First-principles data

formula  space group  system  functional  hole effective mass (harmonic mean over directions) [mₑ]
orthorhombic ordered Cs2AuSb0.5P0.5  Amm2  -  r²SCAN  1.021
triclinic Nb2O5  P-1  at 8 GPa  LDA  1.024
monoclinic CsAlSe2  C2/c  same cell size and shape as CsGaSe2  SOGGA  1.304
orthorhombic ordered PbS0.25Se0.5Te0.25  Imma  ordered Imma structure with 62% unlike-atom pairs  HLE16  0.189